* GeBi2SeTe3 (space group R3m), +3.6% biaxial strain in the (11-20) plane, other dimensions held: LDA E_strained − E_unstrained 21.06 meV/atom, half-trace of the in-plane stress tensor (compression negative) 2.791 GPa
* Cs3ClBr2 (space group P-3m1): MACE-MPA-0 (machine-learned potential) K0 11 GPa
* α-SnS (space group Pnma), -2% biaxial strain in the (100) plane: r2SCAN lowest ω_opt(Γ) (< 0 if imaginary) 35.77 cm^-1, average lattice thermal conductivity at 300 K 2.830 W/mK, directionally averaged lattice thermal conductivity at 300 K without isotope scattering 2.905 W/mK [experiment: unstrained SnS (Pnma): thermal conductivity 3.03 W/(m K) (single crystal, 298 K, lattice part, before Se alloying)]
* rock-salt HgO (space group Fm-3m): HSE06 density of states within about 0.4 eV of the Fermi energy 0.288 states/eV per atom, highest zone-center phonon frequency of the computed cell 325.3 cm^-1
* LiBSnO4 (space group I-4): MACE-MPA-0+D3(BJ) (machine-learned potential) elastic tensor component C44 38.82 GPa, polycrystalline Poisson's ratio ν (Hill average) 0.313, longitudinal wave velocity of the polycrystalline aggregate 5.409 km/s, shear sound speed (polycrystalline) 2.822 km/s, Debye temperature derived from elastic moduli 422.2 K
* Al3AgTi (space group P3m1): PET-MAD-S 1.6 (machine-learned potential) ΔHf -0.05 eV/atom
* Hg2SeTe (space group R3m), (11-20) biaxial strain, ε = +1.5%: r2SCAN lattice strain Δd/d0 of the (11-20) planes -1.446 %
* Ta2TiHfGe2 (space group P4mm): AM05 (remark: doubtful: it includes the strain energy of another functional's geometry) mixing enthalpy with respect to P4/nmm HfTaGe and P4/nmm TiTaGe 10.06 meV/atom